Computed values

The reaction O-[C3H9Si]* + Ru(EtCp)2 → O-Ru(EtCp)* + [C3H9Si]EtCp (Ru(EtCp)2 = bis(ethylcyclopentadienyl)ruthenium) at a full inhibitor layer of (dimethylamino)trimethylsilane (bound by SiMe3(NMe2) + H* → SiC3H9* + C2H7N; 2.5 per nm²) on OH-terminated amorphous HfO2 (6.7 OH nm⁻²) (supercell area of 1.19 nm²) was studied in optB88-vdW//r2SCAN+rVV10 (remark: not checked against measurements; from a constrained structure, not a true saddle; one patch of a glass that a learned potential made), where its transition-state energy (relative to the separated reactants) equals 3.83 eV and its activation barrier (from the adsorbed state) equals 5.00 eV. The etch step (*O)SiF3 + H2O(g) → *OH + SiF3(OH)(g) (H2O breaking the last Si-O back bond; once the site has reacted with 2 HF) on amorphous SiO2 (4.1 OH/nm²) (initial bond lengths at one Si site: Si–F 1.56, 1.57, 1.57 Å, Si–O 1.60 Å, cell area 1.45 nm²) was studied in transition-state theory on RPBE//r2SCAN+rVV10 (remark: r2SCAN+rVV10 missed its lab check on barriers; one patch of a glass that a learned potential made; one site of one small amorphous model; the surface is metastable, as it has a lower form), where its log10 of the rate of crossing the barrier in s⁻¹ (from the gas at 1 Torr, per free site, 25 °C) equals -17.6, its log10 of the rate of crossing the barrier in s⁻¹ (from the gas at 1 Torr, per free site, 250 °C) equals -9.6 and its log10 of the rate of crossing the barrier in s⁻¹ (from the gas at 1 Torr, per free site, 600 °C) equals -5.3. Within PBEsol on r2SCAN geometries, a single interstitial Co atom in a-HfSiO4 (q = +2, midgap Fermi level, mean over the most stable site in each supercell) (remark: not checked against measurements; a learned potential made the glass) is found to have a solution energy (against bulk Co) of 2.20 eV and a solution energy (against a free Co atom) of -3.62 eV. Within r2SCAN, Zn at the Σ13 (510)[001] STGB in bcc Mo (A = 0.76 nm² per solute) (remark: only its sign was checked against measurements) is found to have a Rice-Wang change in the work of separation per solute atom (negative if embrittling) (solute at its most stable site on either fracture surface) of -1.25 eV and a change in the work of separation per area (solute at its most stable site on either fracture surface) of -0.26 J/m².